the reaction TiCl2* + H* → TiCl* + HCl* on Si/Ti-terminated C54-TiSi2(131) (axes a < b < c) by harmonic transition-state theory on r2SCAN+rVV10//rev-vdW-DF2 (remark: the same calculation in rev-vdW-DF2 missed its lab check on barriers; freeing the products takes more than this barrier; the saddle is mainly another motion than the bond's breaking; a reactant or product has no intact minimum) => log10 of the forward rate constant in s⁻¹ (200 °C, per site at unit coverages) -18.1, log10 of the forward rate constant in s⁻¹ (300 °C, per site at unit coverages) -12.4, log10 of the forward rate constant in s⁻¹ (400 °C, per site at unit coverages) -8.5
SiOCH model surface of methylated a-SiO2 (2.8 Si-CH3/nm², 1.4 OH/nm²), full inhibitor layer of methoxytrimethylsilane (bound by SiMe3(OMe) + H* → SiC3H9* + CH4O), lateral cell area 1.45 nm², 0.7 molecules per square nanometre by r2SCAN+rVV10 (remark: another form might fill its gaps; one patch of a glass that a learned potential made; the slab may have a lower form; this layer may not form) => highest occupied level of the slab (relative to vacuum) -7.04 eV, lowest unoccupied level of the slab (relative to vacuum) -1.19 eV
gaseous VF by PBE0-D3(BJ) => V-F distance (centre to ligand) 1.775 Å, intrinsic atomic orbital charge on the central V 0.60 e, Bader charge on the central V 0.73 e
one excess H2O in molecular or dissociated (2 OH) form in a-InGaZnO (In/Ga/Zn = 1/1/4), at a site beside a void where it rests at charge 0 as two hydroxyls, with O bonded to Zn at 2.06 Å, Zn at 2.14 Å, In at 2.20 Å, and O bonded to Zn at 2.06 Å, In at 2.20 Å by DD-PBE0 (remark: a learned potential made the glass; not checked against measurements, and a related check on crystals missed; one site in one model) => energy as two hydroxyls less that as the whole molecule -1.94 eV
Ru (P6_3/mmc), Cd substituting for Ru at the I2 intrinsic stacking fault on (0001) by PBEsol on r2SCAN geometries (remark: not checked against measurements; the reference site may not be converged) => segregation energy (on the site nearest the fault plane, negative if bound) -0.745 eV
low-density amorphous InGaZnO4 (5.53 g/cm³), O atom (neighbours Ga at 1.81 Å (which has 4 O), Zn at 1.99 Å (4 O), In at 2.06 Å (4 O); 1.8 Å from the defect) at an O vacancy (charge +2; the missing O was bonded to 3 In and 1 Ga; nearest metals Ga at 2.1 Å, In at 2.4 Å, In at 2.4 Å, In at 2.6 Å and In at 3.1 Å), 1 eV smearing, energy calibration from the experimental ZnO peak position by LAK with a full core hole on r2SCAN geometries (remark: such values missed their lab check; a learned potential made the glass) => onset of the O K-edge absorption (where the cross-section reaches 0.25 Mb) 531.78 eV, centroid of the O K-edge absorption (over 528 to 548 eV) 538.46 eV, peak energy of the O K-edge absorption (1st of 2 peaks) 535.6 eV, peak energy of the O K-edge absorption (2nd of 2 peaks) 543.3 eV
bare GaN(10-10), reaction Ge (adatom) + Ga (top layer) → Ge (top layer) + Ga (adatom) (an adatom's exchange into the top layer), 1.32 nm² supercell by rev-vdW-DF2//r2SCAN+rVV10 (remark: not checked against measurements) => activation barrier 1.07 eV, reverse barrier 1.70 eV
dissociation of adsorbed SiF2I into SiFI* and F* on Si-terminated NbSi2(10-12) by rev-vdW-DF2 (remark: not checked against measurements) => reaction energy (each species adsorbed separately) 0.34 eV
surface reaction RuO3(OH)* + H* → RuO3* + H2O* on the Al-terminated RuAl(100) surface by rev-vdW-DF2 (remark: this method missed its lab check; a much lower path may exist; probably too high; only an estimate, as no saddle converged) => activation barrier from the separately adsorbed reactants 2.24 eV
amorphous In-Ga-Zn oxide (In:Ga:Zn = 5:1:3), Ga atom (bonded to 4 O; 2.22 Å from the defect) at interstitial H (charge -1; as H on metal; nearest metals In at 1.9 Å, In at 2.1 Å, Ga at 2.2 Å, Zn at 3.0 Å and Zn at 3.1 Å) by LAK on r2SCAN geometries (remark: such values missed their lab check; a learned potential made the glass; usually not the lowest form at this charge) => quadrupole coupling C_Q of ⁷¹Ga -13.2 MHz
a Si dangling bond (backed by two O and one Si) near the interface of SiO2 on Si0.75Ge0.25(110) strained to Si, 1.4 Å into the amorphous SiO2 from interface 1 by DFT-HSE06 (remark: one site in one model) => net spin moment (charge state -1) 0.00 μB, length of the Si atom's shortest bond, to O (charge state -1) 1.683 Å, intrinsic atomic orbital (IAO) charge of the Si atom (charge state -1) 0.69 e
additional La atom in organosilicate glass (SiCOH) with a 25% fraction of CH2 bridging groups, charge state 0, ground-state site in each structural model, averaged over models by DFT-r2SCAN (remark: this method missed its lab check; the glass is a bond-switching model) => distance from La to its nearest atom 2.22 Å
one excess Sb atom in hydrogenated a-SiN at 20 at.% H, q = +2, E_F = E_g/2 above the VBM, average of the lowest-energy sites of all cells by DD-PBE0 on r2SCAN geometries (remark: not checked against measurements; the glass is a bond-switching model; the guest binds to a flaw of the glass in some cells) => solution energy (against a free Sb atom) 1.15 eV
W(110) with adsorbed WOCl3 by rev-vdW-DF2 => zero-point energy change on adsorption 0.03 eV, net Bader charge on the adsorbate -1.23 e, work function change on adsorption (one adsorbate per 1.14 nm²) 0.20 eV, highest harmonic wavenumber of the adsorbate 633 cm-1
gaseous BH(OtBu), name: (tert-butoxo)hydridoboron by ωB97M-V//ωB97X-D3(BJ) => B 2p share of the orbital emptied by vertical ionization 49 %, B 2s share of the orbital emptied by vertical ionization 21 %, O 2p share of the orbital emptied by vertical ionization 10 %, H 1s share of the orbital emptied by vertical ionization 6 %, share of the orbital emptied by vertical ionization that lies outside the free atoms' occupied shells 9 %, root-mean-square radius of the orbital emptied by vertical ionization 1.5 Å
amorphous HfO2 with 6.7 OH/nm², tetrakis(dimethylamido)hafnium adsorbed on a full inhibitor layer of 1,2,4-triazole (bound by triazole + OH* → C2H2N3* + H2O; 4.2 per nm²), less one molecule per cell,, 1.19 nm² slab cell, gas phase at 10 Pa by transition-state theory on ωB97M-V//r2SCAN+rVV10 (remark: not checked against measurements; one patch of a glass that a learned potential made; with estimated vibrations) => log10 of the equilibrium fractional coverage by the intact molecule, ignoring reactions (250 °C) -9.6